- β-GaS in P63/mmc, +1% biaxial strain in the (0001) plane: MACE-MPA-0+D3(BJ) (machine-learned potential) elastic strain energy 1.953 meV/atom, mean in-plane stress σ$_{∥}$ (positive = tensile) 1.366 GPa
- ordered W$_{0.25}$Mo$_{0.75}$ in #10, uniaxial strain ∥ [001]: +1.2%: DFT (PBEsol) (remark: doubtful) elastic strain energy 2.402 meV/atom
- trigonal Te, +1% isotropic strain within the (10$\bar{1}$0) plane: SevenNet-0+D3(BJ) (machine-learned potential) (remark: doubtful) elastic strain energy 0.285 meV/atom, mean in-plane stress σ$_{∥}$ (positive = tensile) 0.153 GPa
- NbZr$_{2}$O$_{6}$ in #139, +3.6% isotropic strain within the (110) plane: PET-OMat-S (machine-learned potential) elastic strain energy 46.29 meV/atom, mean in-plane stress σ$_{∥}$ (positive = tensile) 18.20 GPa
- Hf$_{2}$N$_{2}$O in #8, sheared by +6.75% between the [010] and [100] axes: DFT (PBEsol) elastic strain energy 23.99 meV/atom, shear stress τ 9.709 GPa
- InGaPSb in P3m1, +1% biaxial strain in the (0001) plane, other dimensions held: DFT (PBEsol) elastic strain energy 2.244 meV/atom, mean in-plane stress σ$_{∥}$ (positive = tensile) 1.383 GPa
- MgMnOSe in Pm, +2% biaxial strain in the (010) plane, other dimensions held: PET-OMat-S (machine-learned potential) elastic strain energy 6.939 meV/atom, mean in-plane stress σ$_{∥}$ (positive = tensile) 3.356 GPa
- C, nanosheet, +1% equibiaxial in-plane strain: DFT (r2SCAN) elastic strain energy 6.876 meV/atom, mean in-plane stress (σ$_{xx}$ + σ$_{yy}$)/2 (negative in compression) 4.115 N/m
- YAlO$_{3}$ in #167, -1.5% isotropic strain within the (0001) plane: PET-OMat-S (machine-learned potential) elastic strain energy 7.063 meV/atom, mean in-plane stress σ$_{∥}$ (positive = tensile) -7.434 GPa
- Hf$_{5}$Nb$_{3}$C$_{8}$ in #123, +1.5% isotropic strain within the (100) plane: DFT (PBEsol) (remark: doubtful) elastic strain energy 9.454 meV/atom
- ordered Cd$_{0.2}$Zn$_{0.8}$S in #156, +2% (0001) biaxial strain, out-of-plane dimension fixed: Stillinger-Weber (force field) elastic strain energy 9.684 meV/atom, mean in-plane stress σ$_{∥}$ (positive = tensile) 3.723 GPa
- ordered ZnTe$_{0.25}$S$_{0.25}$Se$_{0.5}$ in #156, -2% isotropic strain within the (0001) plane: Stillinger-Weber (force field) elastic strain energy 10.64 meV/atom, mean in-plane stress σ$_{∥}$ (positive = tensile) -3.676 GPa